First-principles data

LDA predicts that AsN₂Zr₂ in I4/mmm (2 GPa) has a lowest zone-center optical phonon frequency (negative if imaginary) of 44.95 cm^-1. r2SCAN gives wurtzite GeSi in P6₃mc ((0001) plane strained biaxially by +3.6%, remaining dimensions unchanged) a lowest zone-center optical phonon frequency (negative if imaginary) of 74.48 cm^-1. PET-OMat-S (machine-learned potential) predicts that Mg3S2Se in I4/mmm has a lowest zone-center optical phonon frequency (negative if imaginary) of 91.75 cm^-1. PBEsol predicts that half-Heusler HoPtSb has a lowest zone-center optical phonon frequency (negative if imaginary) of 122.1 cm^-1. PW91 gives InGaSe2 in P4/mmm a lowest zone-center optical phonon frequency (negative if imaginary) of 25.30 cm^-1. LDA gives Cd₂SeTe in P3m1 ((112̄0) plane strained biaxially by -1.5%, remaining dimensions unchanged) a lowest zone-center optical phonon frequency (negative if imaginary) of 22.47 cm^-1. PBE predicts that K₂O₆TaV in P4/mmm (with the lattice vectors of K₂TaNbO₆) has a lowest zone-center optical phonon frequency (negative if imaginary) of -591.3 cm^-1. PBE+D3(BJ) predicts that lead(IV) fluoride in I4/mmm (8 GPa) has a lowest zone-center optical phonon frequency (negative if imaginary) of 75.75 cm^-1, a ⟨ε∞⟩ of 3.356 and a directionally averaged long-wavelength refractive index of 1.832. Tersoff (force field) predicts that 4H-germanium in P6₃/mmc (strained +1.12% in shear between [11̄00] and [0001]) has a lowest zone-center optical phonon frequency (negative if imaginary) of 75.18 cm^-1. r2SCAN predicts that magnesium germanium nitride in R3m (biaxial ε∥ = -1.6%, (0001) plane) has a lowest zone-center optical phonon frequency (negative if imaginary) of 154.5 cm^-1. PET-OMat-S (machine-learned potential) predicts that BGe₂Ta in R3m has a lowest zone-center optical phonon frequency (negative if imaginary) of 68.60 cm^-1. PET-OMAD-S (machine-learned potential) predicts that B2 AlPd in Pm-3m (-1.6% uniaxial strain along [110]) has a lowest zone-center optical phonon frequency (negative if imaginary) of 229.0 cm^-1. SevenNet-l3i5 (machine-learned potential) gives Al₂O₆SnSr in R32 a lowest zone-center optical phonon frequency (negative if imaginary) of -215.0 cm^-1. PET-MAD-S 1.6 (machine-learned potential) gives C₂NbTa in P4/mmm a lowest zone-center optical phonon frequency (negative if imaginary) of 28.79 cm^-1. PET-OMat-S (machine-learned potential) gives Fe₂Pt₂SbSn in R3m a lowest zone-center optical phonon frequency (negative if imaginary) of 49.63 cm^-1. PBEsol predicts that a two-dimensional crystal of gallium monotelluride (biaxial strain ε∥ = +2.4%) has a lowest zone-center optical phonon frequency (negative if imaginary) of 40.35 cm^-1. MACE-MPA-0 (machine-learned potential) predicts that AlRu₂W in Fm3̄m has a lowest zone-center optical phonon frequency (negative if imaginary) of 107.3 cm^-1. PET-OMAD-S (machine-learned potential) gives Ga₃InP₆Tl₂ in P4̄m2 a lowest zone-center optical phonon frequency (negative if imaginary) of 35.38 cm^-1. PBEsol predicts that Zn4SnSiO8 in I-4 (-1% biaxial strain in the (110) plane) has a lowest zone-center optical phonon frequency (negative if imaginary) of 75.47 cm^-1. PBE predicts that Al₂InN₃ in P3m1 (uniaxially strained by +3% along [112̄0]) has a lowest zone-center optical phonon frequency (negative if imaginary) of 105.3 cm^-1. LDA gives Mo₂SSe₂Te in P3m1 (strained +6.75% in shear between [112̄0] and [0001]) a lowest zone-center optical phonon frequency (negative if imaginary) of 18.34 cm^-1. When CaF2 (fluorite, Fm-3m) is measured, the electronic permittivity is 2.06 (above 10^12 Hz). PBE predicts that calcium difluoride in Pmc2₁ has a lowest zone-center optical phonon frequency (negative if imaginary) of 92.40 cm^-1 and a ⟨ε∞⟩ of 2.240. PBEsol predicts that zinc(II) sulfate in F4̄3m (6 GPa) has a lowest zone-center optical phonon frequency (negative if imaginary) of -177.8 cm^-1. PBE+D3(BJ) gives P-aurous bromide (biaxial ε∥ = -1.2%, (001) plane) a lowest zone-center optical phonon frequency (negative if imaginary) of 21.34 cm^-1, a ⟨ε∞⟩ of 6.545 and a directionally averaged long-wavelength refractive index of 2.558. PBEsol predicts that Cu₂SeTe in P6̄m2 (uniaxially strained by -1.6% along [0001]) has a lowest zone-center optical phonon frequency (negative if imaginary) of 84.64 cm^-1. rigid-ion Morse (force field) predicts that GeO₆SiZr in P2 has a lowest zone-center optical phonon frequency (negative if imaginary) of -38.70 cm^-1. SevenNet-l3i5 (machine-learned potential) predicts that GaInN₂ in P3m1 (biaxial ε∥ = +2%, (0001) plane) has a lowest zone-center optical phonon frequency (negative if imaginary) of 110.6 cm^-1. GFN1-xTB (tight binding) gives B₃InN₄ in P4̄3m a lowest zone-center optical phonon frequency (negative if imaginary) of 252.1 cm^-1. PET-OMat-S (machine-learned potential) gives Hf₄Si₆Ta₅Zr in P3 a lowest zone-center optical phonon frequency (negative if imaginary) of 65.79 cm^-1. MACE-MPA-0 (machine-learned potential) predicts that AgGaHf₂O₆ in P4/mmm has a lowest zone-center optical phonon frequency (negative if imaginary) of -199.4 cm^-1. MACE-MPA-0 (machine-learned potential) predicts that wurtzite GaN in P63mc has a lowest zone-center optical phonon frequency (negative if imaginary) of 136.2 cm^-1. r2SCAN predicts that BInPSb in R3m has a lowest zone-center optical phonon frequency (negative if imaginary) of 68.32 cm^-1.